Simulation summary

r²SCAN ΔSCF on r²SCAN+rVV10 geometries run on Si(100)-(2×1) with two H atoms per dimer, one at each end, surface Si atom (bonded to 3 Si, and to Sb of the adsorbate; level with the adsorbate-free surface's top heavy atom) beside the adsorbed product of the step Si-H* + Sb(OEt)3 → Si-Sb(OEt)2* + EtOH, at a coverage of 0.85/nm² (remark: its lab check passed, but had no case like this; the product may have lower forms) finished: Si 2p3/2 BE shift from the substrate line (initial-state part only) = 0.00 eV
r²SCAN ΔSCF on r²SCAN+rVV10 geometries run on Ru(0001), with a quarter layer of O in hcp hollows (2×2), Si atom (in a molecule with no bond to the surface; bonded to O and 3 C) of intact adsorbed SiMe3(OMe), coverage 0.99 per nm² (remark: not checked against measurements) finished: initial-state part of the Si 2p3/2 shift (relative to Si bonded to O and 3 C in gaseous SiMe3(OMe), after adding the adsorbate-free surface's work function) = 1.55 eV
r²SCAN ΔSCF on r²SCAN+rVV10 geometries run on clean Si0.5Ge0.5(100)-p(2×2) with buckled dimers, surface Si atom (bonded to Si and Ge, and to O of the adsorbate; 0.7 Å below the adsorbate-free surface's top heavy atom) beside adsorbed atomic O, at a coverage of 0.82/nm² (remark: one random arrangement of the alloy; a bond of the surface opens) finished: Si 2p3/2 BE shift from the substrate line (initial-state part only) = 0.97 eV